Computed values

orthorhombic silver thallium selenide (AgTlSe) (Pnma), -0.8% (010) biaxial strain | r²SCAN | E_strained − E_unstrained 0.447 meV per atom | average in-plane stress (tensile positive) -0.367 GPa
triclinic MoN2F4 (P-1), -0.8% [100] uniaxial strain | r2SCAN+rVV10 | largest atomic spin magnetic moment 1.198 μ_B | E_strained − E_unstrained 0.396 meV per atom | longitudinal stress in uniaxial tension (+) or compression (−) -1.025 GPa
cubic Nb-Pt compound NbPt3 (Pm-3m), constrained to the NbRh3 lattice | PET-OMat-S (machine-learned potential) (remark: without LO-TO splitting) | highest Γ-point phonon frequency 202 1/cm
trigonal Nb-W-Mo compound Nb2W3Mo4 (P-3m1), -0.5% (0001) biaxial strain | PET-MAD-S 1.6 (machine-learned potential) | lowest optical-branch frequency at the BZ center (negative for an imaginary mode) 101.0 1/cm
monoclinic Cd4MgZnSe5Te (Cm), -3% biaxial strain parallel to (001), zero out-of-plane strain | r²SCAN | E_strained − E_unstrained 18.77 meV per atom | average in-plane stress (tensile positive) -3.756 GPa
monoclinic Pb5SeTe4 (C2/m), +3% (010) biaxial strain | GFN1-xTB (tight binding) | E_strained − E_unstrained 26.82 meV per atom | average in-plane stress (tensile positive) 4.655 GPa
tetragonal barium magnesium gallium silicide (BaMg4Ga2Si) (P4/mmm) | PET-MAD-S 1.6 (machine-learned potential) | formation enthalpy -0.31 eV atom⁻¹
tetragonal lanthanum silver tin germanide (LaAg2SnGe) (I4mm) | r2SCAN+SOC | cell volume per atom 22.8 Å³ per atom
fergusonite LuTaO4 (C2/c) | GGA-PBEsol (remark: without LO-TO splitting) | highest Γ-point phonon frequency 809 1/cm
orthorhombic Cu2SiS3 (Cmc2_1) | LDA (remark: doubtful: it includes the strain energy of another functional's geometry) | formation enthalpy -0.58 eV atom⁻¹
Ti6Cd2Cu (Fmmm), +0.75% uniaxial strain along [010] | HISS | calculated E_gap 0.00 eV
InAsO4 (I41/a) | LDA (remark: doubtful) | harmonic average of the effective mass of holes over crystal directions 2.691 m₀
trigonal hafnium zirconium niobium telluride (HfZrNbTe6) (P3m1), +1.6% (0001) biaxial strain | r2SCAN+rVV10 | cell volume per atom 30.1 Å³ per atom
In4GaN2Sb3 (R3m) | PET-OMat-S (machine-learned potential) (remark: without LO-TO splitting) | highest Γ-point phonon frequency 491 1/cm
Ga4NAs2Sb (I-42m), at 1 GPa | HSE | calculated E_gap 1.08 eV
monoclinic barium strontium magnesium arsenide (BaSr3Mg2As4) (Cm) | GGA-PBEsol | lowest optical-branch frequency at the BZ center (negative for an imaginary mode) 67.58 1/cm